First-principles data

the Ru-for-Sc substitution at the Σ11 (113) symmetric [1-10] tilt GB in Al₃Sc (L1_2) (one solute atom per 1.11 nm²) was studied in PBEsol (remark: not checked against measurements), where its segregation energy at the most stable site, relative to a substitutional site in bulk Al₃Sc (negative = favorable segregation) equals -1.07 eV.
the W_Al substitutional defect at the Al₃Sc(111)/Ti(0001) coincidence-lattice interface (one solute atom per 0.87 nm², matched at 1:4 surface cells, rotated by 0°, Ti strained by -1.6% and -1.6%) was studied in r²SCAN (remark: not checked against measurements; an idealized interface, with no sites tried inside the Ti), where its segregation energy at the most stable site, relative to a substitutional site in bulk Al₃Sc (negative = favorable segregation) equals -0.09 eV.